- monoclinic Li2SO4·H2O in P21: GGA-PBE net magnetic moment 0.0 μB per atom
- Sc3Hf2AuGa3 in P63/mcm: r²SCAN shear modulus 38 GPa, Young's modulus 101 GPa
- 1T-PtTe2: GGA-PBE net magnetic moment 0.0 μB per atom
- alpha-Ga2O3 in R-3c: HSE formation energy -1.9 eV per atom [lab value: Ga2O3 (C2/m): formation enthalpy = -1080 kJ/mol (298 K)]
- orthorhombic BaY2NiO5 in Immm: r²SCAN density 6.15 g/cm³, energy above competing phases 12 meV/atom, cohesive energy 6.29 eV/atom
- cubic HfCuIn in F-43m: GGA-PBE formation energy -0.1 eV per atom
- rhombohedral Li3FeF6 in R-3: r2SCAN+U density 3.05 g/cm³, energy above competing phases 18 meV/atom
- monoclinic Nd2O2(O2) in C2/m: r²SCAN density 6.79 g/cm³, energy above competing phases 85 meV/atom